Calculated properties

With RPBE against the same mixture relaxed again, we obtain for ScCuSb (space group P3m1, no. 156) (compare: mixture) an energy in RPBE above the mixture of its competing phases of 54 meV per atom.
Calculations on a neutral O vacancy in Al4SiO8 (space group C2/m) (O-rich) with DFT-r2SCAN yield a defect formation energy of 6.6 eV.
With DFT-r2SCAN, we obtain for ThGeSe (space group I4/mmm, no. 139) a density of 8.76 g/cm³, a cohesive energy of 5.57 eV/atom and a states at Fermi level of 0.164 per eV per atom. Measurements on ThGeSe (P4/nmm) find a density of 8.75 g/cm³ (experimental density).
With DFT-HSE06, we obtain for Al3PSe3 (space group Cmc21, no. 36) a theoretical least direct gap of 2.60 eV and a theoretical band gap with spin-orbit coupling of 2.53 eV.
Calculations on (H3O)2(NO2)(NO3)3 (space group P21, no. 4) with DFT-HSE06 yield a theoretical least direct gap of 4.88 eV.
With DFT-r2SCAN, we obtain for HfZr2CTe (space group Pnma) (remark: with most of the surface rearranged) an elongation of the equilibrium shape of 1.13, a flatness of the equilibrium shape of 1.07, a share of the equilibrium shape on its main form of face of 19 %, a mean surface energy of the equilibrium shape of 1.47 J/m², a formation energy of a 5 nm particle of -0.504 eV per atom and a sphericity of the equilibrium shape of 0.96.
Calculations on Ba2Mg4Pt2Cu7 (space group R-3m) with DFT-r2SCAN yield a density of 6.95 g/cm³, an energy above competing phases of 71 meV/atom, a cohesive energy of 3.58 eV/atom and a states at Fermi level of 0.31 per eV per atom.
With DFT-r2SCAN, we obtain for FeB-type HfSi (space group Pnma) a shear modulus of 103 GPa and a Young's modulus of 255 GPa.
Calculations on CoNi2CuGa6 (space group P3m1, no. 156) with RPBE yield an adsorption energy of H by RPBE of -0.18 eV, an adsorption energy of OH by RPBE of 0.02 eV and an adsorption energy of H less that of OH by RPBE of -0.20 eV.
Calculations on TiGeF6 (space group P213, no. 198) with DFT-HSE06 yield a theoretical least direct gap of 4.97 eV and a theoretical band gap with spin-orbit coupling of 4.87 eV.
With RPBE, we obtain for Ti2Ru5OsAl4 (space group P-3m1, no. 164) (remark: −1.19 eV on another face) an adsorption energy of N by RPBE of -0.97 eV.
With DFT-HSE06, we obtain for BaEr2Se4 (space group Pnma) (remark: 4f levels left out) a theoretical band gap of 2.1 eV.